DFT results

revTPSS gives Au3 Mn1 (space group Pm-3m, No. 221) (remark: not the ground state) a V/N of 16.6 Å³ per atom.